Computed values

AgCd2GaSe4 in #121 by r2SCAN+rVV10 → r.m.s. amplitude of thermal vibration of Se along the c-axis at T = 298 K 0.132 Å, rms vibrational amplitude of selenium in a direction perpendicular to c at 298 K 0.125 Å
ZnH2Cl2 in P42/mmc by r2SCAN+rVV10 (remark: At 298 K the displacement of H is too large for harmonic theory to hold) → per-axis rms displacement of Zn atoms from equilibrium at 298 K 0.179 Å, per-axis rms displacement of H atoms from equilibrium at 298 K 0.406 Å, per-axis rms displacement of Cl atoms from equilibrium at 298 K 0.184 Å
C10H12CdN4O4 in #2, conduction-band electrons by HSE06 + SOC → thermoelectric power at 900 K and a carrier density of 1e+18 cm⁻³ -736 μV/K, thermoelectric power at 900 K and a carrier density of 1e+19 cm⁻³ -538 μV/K, thermoelectric power at 900 K and a carrier density of 1e+20 cm⁻³ -339 μV/K, thermoelectric power at 900 K and a carrier density of 1e+21 cm⁻³ -138 μV/K
Ruddlesden–Popper KLaTiO4 by r2SCAN meta-GGA → ion-clamped dielectric constant 4.17, ε_0 − ε_∞ 19.7, n 2.04, optical anisotropy Δn 0.106, sub-bandgap reflectance 0.117, electronic contribution to the polarizability 12.2 Å³ per formula unit
Cd4TeSeS2 in I-42m by HSE06 + SOC → intrinsic a-axis thermopower at 900 K -549 μV/K, undoped thermopower at 900 K with ∇T along c -650 μV/K
Ba4OBr6 in #186, 300 K by r2SCAN+rVV10 → lattice thermal conductivity κ_L 0.73 W m⁻¹ K⁻¹, phonon thermal conductivity of the isotopically pure crystal 0.73 W m⁻¹ K⁻¹, polycrystalline lattice thermal conductivity (100 nm grain size) 0.60 W m⁻¹ K⁻¹, thermal diffusivity of the lattice 0.59 mm²/s, C_V 1.22 MJ/(m³ K), heat-capacity-weighted anharmonic linewidth (% of frequency) 2.7
double perovskite Ba2YBiO6 in Fm-3m, electrons by r2SCAN + SOC → thermoelectric power at 600 K and a carrier density of 1e+18 cm⁻³ -610 μV/K, thermoelectric power at 600 K and a carrier density of 1e+19 cm⁻³ -412 μV/K, thermoelectric power at 600 K and a carrier density of 1e+20 cm⁻³ -222 μV/K, thermoelectric power at 600 K and a carrier density of 1e+21 cm⁻³ -75 μV/K
ordered MoSe1.5S0.5 in #156, 600 K by r2SCAN+rVV10 → median group velocity of heat-carrying phonons along the direction of lowest thermal conductivity 1.5 km s⁻¹, median heat-carrier lifetime in the least thermally conductive direction 40 ps
La2ScGaO6 in #14 by r2SCAN meta-GGA → high-frequency edge of the phonon DOS 690 cm-1, first moment of the normalized phonon density of states 314 cm-1, T_D derived from the average phonon frequency 603 K, maximum phonon gap width Δω_max 60 cm-1, vibrational zero-point energy 58.4 meV per atom, isochoric specific heat capacity (298 K) 0.413 J/g·K
Na2SnTeO6 in #14 by r2SCAN meta-GGA → isochoric specific heat capacity (298 K) 0.496 J/g·K
Sr4TiRuO8 in #65 by r2SCAN meta-GGA → net magnetization 0.00 μ_B/atom
YScO3 (yttrium scandate) in #74, Y 3d XPS peak, reference: yttrium, in space group 194 by r2SCAN meta-GGA → binding energy below the valence band edge 155.65 eV, BE shift -0.15 eV, initial-state term of the binding energy shift ΔE_B -2.35 eV, final-state contribution to the core-level shift 2.21 eV
InSnO2F in #99 by r2SCAN meta-GGA → NLO coefficient d_powder 5.50 pm/V, maximum second-order NLO coefficient d for co-polarized fundamental and SH waves 12.6 pm/V, Miller coefficient 0.129 pm/V
ordered AlSb0.25As0.75 in #215 by HSE06 + SOC → undoped electrical conductivity over relaxation time at 600 K 2.8e-05 ×10¹⁸ per Ω m s, undoped electrical conductivity over relaxation time at 900 K 0.0026 ×10¹⁸ per Ω m s
CsErSiS4 in P212121 by r2SCAN and r2SCAN+rVV10 (remark: signs depend on the cell's orientation) → electro-optic coefficient r52 0.70 pm/V, electro-optic coefficient r63 0.30 pm/V, electro-optic coefficient r41 0.23 pm/V
C14 Laves phase DyMg2 by r2SCAN meta-GGA → electron-phonon interaction constant λ_el-ph 0.44, relative contribution of the three lowest phonon branches to λ 22 %, superconducting T_c without 4f moments 0.34 K, superconducting critical temperature T_c in anisotropic theory with 4f magnetism ignored 0.36 K, McMillan estimate of T_c with the 4f electrons treated as non-magnetic 0.41 K, Allen-Dynes superconducting critical temperature in the absence of 4f moments 0.41 K